compound; case; theory; remark; transition level above valence band of 4H-SiC (+2/+1) [eV]; transition level below conduction band of 4H-SiC (+2/+1) [eV]; transition level above valence band of amorphous SiO2 (+2/+1) [eV]; transition level below conduction band of amorphous SiO2 (+2/+1) [eV]
silicon substituted for carbon near the interface of SiO2 with the (11-20) face of 4H-SiC; 6.8 Å inside the 4H-SiC as measured from interface 2, site with 4 bonds to Si; HSE06; "one site in one model; one charge is only metastable; this method missed its lab check"; -0.18; 3.31; 1.96; 5.52